DFT results

formula & system & functional & remark & stable charge with the Fermi level at the VBM of β-Ga2O3 [e] & stable charge with the Fermi level at the CBM of β-Ga2O3 [e] \\
\hline
an O vacancy near the interface of amorphous Al2O3 on β-Ga2O3(-201) & 6.0 Å into the β-Ga2O3 from interface 2, at a site bonded to 4 Ga & HISS & one site in one model; shallow levels aren't counted & 2 & 0.00 \\